Simulation summary

perovskite BaTiO3 with 1 Ba replaced by Na and 1 O by F in a supercell of 8 formula units, lowest-energy config. found, stress = 0, SG P1, pseudocubic a ≤ b ≤ c by DFT-PBEsol (remark: the same calculation in r2SCAN+rVV10 missed its lab check; functionals give different space groups; the cell is polar, so this may be a frozen ferroelectric's response) => soft-mode frequency along a 49 cm-1, soft-mode frequency along b 229 cm-1, soft-mode frequency along c 154 cm-1, soft-mode share of the ionic permittivity along a 0.85, soft-mode share of the ionic permittivity along b 0.28, soft-mode share of the ionic permittivity along c 0.10
perovskite PbTiO3, (110) film at 0% biaxial strain, space group P1, pseudocubic axes a ≤ b by DFT-PBEsol (remark: the same calculation in r2SCAN+rVV10 missed its lab check; the cell is polar, so this may be a frozen ferroelectric's response; r2SCAN+rVV10 missed a lab check of how strain shifts anatase's soft mode) => soft-mode frequency along a 80 cm-1, soft-mode frequency along b 61 cm-1, soft-mode frequency along c 61 cm-1, soft-mode share of the ionic permittivity along a 0.64, soft-mode share of the ionic permittivity along b 0.52, soft-mode share of the ionic permittivity along c 0.85
anatase-phase TiO2 with 1 Ti replaced by P and 1 O replaced by N in a cell of 16 formula units, most stable of the configurations tested, unstressed, P1 space group, axes in the ideal anatase setting with a ≤ b by DFT-PBEsol (remark: the same calculation in r2SCAN+rVV10 missed its lab check; the cell is polar, so this may be a frozen ferroelectric's response) => soft-mode frequency along a 257 cm-1, soft-mode frequency along b 225 cm-1, soft-mode frequency along c 317 cm-1, soft-mode share of the ionic permittivity along a 0.14, soft-mode share of the ionic permittivity along b 0.11, soft-mode share of the ionic permittivity along c 0.21
rock-salt MgO with 1 Zr for Mg and 1 Mg vacancy in 16 formula units, lowest arrangement found, stress-free, space group I4/mmm, pseudocubic axes a ≤ b ≤ c by r²SCAN+rVV10 (remark: this method missed its lab check) => soft-mode frequency along a 268 cm-1, soft-mode frequency along b 268 cm-1, soft-mode frequency along c 287 cm-1, soft-mode share of the ionic permittivity along a 0.13, soft-mode share of the ionic permittivity along b 0.13, soft-mode share of the ionic permittivity along c 0.43
rutile TiO2 with 1 Y for Ti and 1 Cl for O in 16 formula units, lowest arrangement found, stress-free, space group Cm, the ideal rutile cell's axes a ≤ b by DFT (LDA) (remark: the same calculation in r2SCAN+rVV10 missed its lab check; the rutile cell can't hold a distortion that may lower it; the cell is polar, so this may be a frozen ferroelectric's response; its symmetry isn't settled; undoped rutile TiO2 comes out much too soft) => soft-mode frequency along a -13 cm-1, soft-mode frequency along b -13 cm-1, soft-mode frequency along c 77 cm-1, soft-mode share of the ionic permittivity along a 0.49, soft-mode share of the ionic permittivity along b 0.49, soft-mode share of the ionic permittivity along c 0.40
anatase-type TiO2 with 4 substitutional Sb and 1 vacancy, all on the Ti sublattice, per 16-formula-unit cell, most stable of the configurations tested, unstressed, P1 space group, axes in the ideal anatase setting with a ≤ b by DFT-PBEsol (remark: the same calculation in r2SCAN+rVV10 missed its lab check) => soft-mode frequency along a 144 cm-1, soft-mode frequency along b 89 cm-1, soft-mode frequency along c 322 cm-1, soft-mode share of the ionic permittivity along a 0.16, soft-mode share of the ionic permittivity along b 0.13, soft-mode share of the ionic permittivity along c 0.11
NaTaO3 perovskite, biaxially strained (111) film, ε = -2%, space group P21/c, pseudo-cubic frame with a ≤ b ≤ c by DFT (LDA) (remark: the same calculation in r2SCAN+rVV10 missed its lab check; r2SCAN+rVV10 missed a lab check of how strain shifts anatase's soft mode; the soft mode is very sensitive to the pseudopotentials) => soft-mode frequency along a 107 cm-1, soft-mode frequency along b 107 cm-1, soft-mode frequency along c 107 cm-1, soft-mode share of the ionic permittivity along a 0.11, soft-mode share of the ionic permittivity along b 0.39, soft-mode share of the ionic permittivity along c 0.39
perovskite-phase BaTiO3 with 1 aluminum and 1 niobium co-substituted for titanium in every 8 formula units, lowest-energy configuration found, zero stress, space group Cm, pseudocubic axes with a ≤ b ≤ c by r²SCAN+rVV10 (remark: this method missed its lab check; the cell is polar, so this may be a frozen ferroelectric's response) => soft-mode frequency along a 129 cm-1, soft-mode frequency along b 129 cm-1, soft-mode frequency along c 176 cm-1, soft-mode share of the ionic permittivity along a 0.13, soft-mode share of the ionic permittivity along b 0.13, soft-mode share of the ionic permittivity along c 0.16
indium- and phosphorus-doped TiO2 anatase (1 In and 1 P in place of titanium in 16 formula units), stress-free Pm cell, most stable ordering found, in the frame of the ideal anatase cell with a ≤ b by DFT-PBEsol (remark: the same calculation in r2SCAN+rVV10 missed its lab check; the cell is polar, so this may be a frozen ferroelectric's response) => soft-mode frequency along a 53 cm-1, soft-mode frequency along b 135 cm-1, soft-mode frequency along c 297 cm-1, soft-mode share of the ionic permittivity along a 0.42, soft-mode share of the ionic permittivity along b 0.11, soft-mode share of the ionic permittivity along c 0.13
perovskite CaTiO3 with 1 Zn for Ti and 2 Nb for Ti in 8 formula units, lowest arrangement found, stress-free, space group P1, pseudocubic axes a ≤ b ≤ c by DFT (LDA) (remark: the same calculation in r2SCAN+rVV10 missed its lab check; the cell is polar, so this may be a frozen ferroelectric's response) => soft-mode frequency along a 59 cm-1, soft-mode frequency along b 59 cm-1, soft-mode frequency along c 80 cm-1, soft-mode share of the ionic permittivity along a 0.23, soft-mode share of the ionic permittivity along b 0.37, soft-mode share of the ionic permittivity along c 0.10
a (110) superlattice of perovskite BaTiO3 and BaZrO3, 3 and 1 cation planes in turn, stress-free, space group Pmm2, pseudocubic axes a ≤ b by r²SCAN+rVV10 (remark: this method missed its lab check; the cell is polar, so this may be a frozen ferroelectric's response) => soft-mode frequency along a 83 cm-1, soft-mode frequency along b 83 cm-1, soft-mode frequency along c 152 cm-1, soft-mode share of the ionic permittivity along a 0.12, soft-mode share of the ionic permittivity along b 0.12, soft-mode share of the ionic permittivity along c 0.22
phosphorus- and lithium-doped TiO2 anatase (3 P and 1 Li in place of titanium in 16 formula units), most stable of the configurations tested, unstressed, P1 space group, axes in the ideal anatase setting with a ≤ b by DFT (LDA) (remark: the same calculation in r2SCAN+rVV10 missed its lab check) => soft-mode frequency along a 277 cm-1, soft-mode frequency along b 112 cm-1, soft-mode frequency along c 334 cm-1, soft-mode share of the ionic permittivity along a 0.07, soft-mode share of the ionic permittivity along b 0.08, soft-mode share of the ionic permittivity along c 0.10